Simulation summary

| Formula | Symmetry | Case | Functional | Remark | Result |
|---|---|---|---|---|---|
| monoclinic HfO2 | - | Ni_i defect, net spin 0 μB at charge +2 and 1 μB at charge +1 | HSE06 hybrid DFT | a lower electronic state was found; the host also self-traps holes; such barriers missed their lab check, and real ones can be far lower | ΔE_b for hole capture, q = +1 (classical, from potential energy curves along the configuration coordinate) 0.37 eV; hole capture barrier from Marcus theory (initial charge state +1) 0.34 eV |
| hexagonal La2O3 | P-3m1 | Ni on La's site, net spin 3 μB at charge 0 and 2 μB at charge -1 | DD-r2SCAN | from an extrapolated curve; such barriers missed their lab check, and real ones can be far lower | classical barrier for electron capture at charge state 0 (configuration-coordinate diagram) 1.32 eV |
| cubic Y2O3 | Ia-3 | vacancy of Y, on the Y site with 6 O neighbours at a mean 2.28 Å, net spin 2 μB at charge +1 and 1 μB at charge 0 | HISS | the carrier changes its orbital on the way; from an extrapolated curve; such barriers missed their lab check, and real ones can be far lower | classical barrier for electron capture at charge state +1 (configuration-coordinate diagram) 2.34 eV |
| zincblende GaAs | #216 | Rh_Ga defect, net spin 2 μB at charge 0 and 3 μB at charge -1 | HSE06 hybrid DFT | the spin is unsure; the carrier changes its orbital on the way; from an extrapolated curve; such barriers missed their lab check, and real ones can be far lower | ΔE_b for hole capture, q = -1 (classical, from potential energy curves along the configuration coordinate) 0.48 eV |
| rutile SnO2 | P42/mnm | Fe on Sn's site, net spin 3 μB at charge +1 and 4 μB at charge 0 | r2SCAN meta-GGA | a lower electronic state was found; from an extrapolated curve; such barriers missed their lab check, and real ones can be far lower | classical barrier for electron capture at charge state +1 (configuration-coordinate diagram) 0.07 eV |
| InGaZnO4 | #10 | Zn_Ga–V_Ga pair, with its cations ordered, net spin 2 μB at charge 0 and 1 μB at charge -1 | HSE06 hybrid DFT | the carrier changes its orbital on the way; one vibration describes it poorly; from an extrapolated curve; such barriers missed their lab check, and real ones can be far lower | ΔE_b for hole capture, q = -1 (classical, from potential energy curves along the configuration coordinate) 0.01 eV |
| wurtzite AlN | P63mc | Si on Al's site next to a vacancy of Al, net spin 2 μB at charge 0 and 1 μB at charge -1 | HISS | from an extrapolated curve; such barriers missed their lab check, and real ones can be far lower | ΔE_b for hole capture, q = -1 (classical, from potential energy curves along the configuration coordinate) 0.87 eV |
| beta-Ga2O3 | #12 | N_O–V_Ga pair, on the Ga site with 4 O neighbours at a mean 1.84 Å and the O site with 3 Ga neighbours at a mean 1.87 Å, net spin 2 μB at charge 0 and 1 μB at charge -1 | HISS | one charge is never the lowest (negative U); such barriers missed their lab check, and real ones can be far lower | classical barrier for electron capture at charge state 0 (configuration-coordinate diagram) 0.00 eV; Marcus barrier height for electron trapping at the defect with charge 0 0.00 eV |
| cubic In2O3 | - | Rh_In defect, on the In site with 6 O neighbours at a mean 2.18 Å, net spin 2 μB at charge +2 and 1 μB at charge +1 | r2SCAN meta-GGA | the carrier changes its orbital on the way; from an extrapolated curve; such barriers missed their lab check, and real ones can be far lower | classical barrier for electron capture at charge state +2 (configuration-coordinate diagram) 0.33 eV |
| tetragonal SrTiO3 | - | Rh_Ti defect, net spin 1 μB at charge 0 and 0 μB at charge -1 | HSE06 hybrid DFT | the carrier changes its orbital on the way; depends on the cell's size; may include a distortion of the host itself; such barriers missed their lab check, and real ones can be far lower | classical barrier for electron capture at charge state 0 (configuration-coordinate diagram) 0.47 eV; Marcus barrier height for electron trapping at the defect with charge 0 0.47 eV; hole capture barrier from Marcus theory (initial charge state -1) 0.06 eV |
| 2H-WSe2 | P63/mmc | Cl on Se's site, net spin 0 μB at charge +1 and 1 μB at charge 0 | DD-r2SCAN | such barriers missed their lab check, and real ones can be far lower | ΔE_b for hole capture, q = 0 (classical, from potential energy curves along the configuration coordinate) 0.89 eV |
| anatase (TiO2) | - | Y_Ti defect, net spin 2 μB at charge +1 and 1 μB at charge 0 | HSE06 hybrid DFT | the same atoms are lower as another defect; from an extrapolated curve; such barriers missed their lab check, and real ones can be far lower | classical barrier for electron capture at charge state +1 (configuration-coordinate diagram) 0.29 eV; Marcus barrier height for electron trapping at the defect with charge +1 0.32 eV |
| zincblende CdTe | - | Cu_Cd defect, net spin 1 μB at charge 0 and 0 μB at charge -1 | HSE06 hybrid DFT | from an extrapolated curve; such barriers missed their lab check, and real ones can be far lower | ΔE_b for hole capture, q = -1 (classical, from potential energy curves along the configuration coordinate) 0.05 eV; hole capture barrier from Marcus theory (initial charge state -1) 0.03 eV |
| c-BAs | - | Sb_B defect, net spin 1 μB at charge +1 and 0 μB at charge 0 | DD-r2SCAN | from an extrapolated curve; such barriers missed their lab check, and real ones can be far lower | ΔE_b for hole capture, q = 0 (classical, from potential energy curves along the configuration coordinate) 2.26 eV |
| cubic ZnTe | - | V_Zn defect, net spin 0 μB at charge 0 and 1 μB at charge -1 | HISS | the spin is unsure; one vibration describes it poorly; such barriers missed their lab check, and real ones can be far lower | classical barrier for electron capture at charge state 0 (configuration-coordinate diagram) 0.16 eV |
| CuAu-type In0.5Ga0.5As | - | Ag_Ga defect, net spin 0 μB at charge 0 and 1 μB at charge -1 | HSE06 hybrid DFT | the spin is unsure; from an extrapolated curve; such barriers missed their lab check, and real ones can be far lower | ΔE_b for hole capture, q = -1 (classical, from potential energy curves along the configuration coordinate) 0.03 eV |